compound  space group  functional  zero-point shift of the gap at a fixed lattice, with r2SCAN's phonons [meV]  shift of the gap at 300 K at a fixed lattice, with r2SCAN's phonons [meV]
monoclinic Sr2CaMoO6  No. 14  r²SCAN's harmonic phonons  -611  -751
orthorhombic SrBiO2I  No. 63  r²SCAN's harmonic phonons  -298  -386
tetragonal SrAu2O4  No. 88  r²SCAN's harmonic phonons  -271  -384
calcite-type AlBO3  No. 167  r²SCAN's harmonic phonons  -754  -802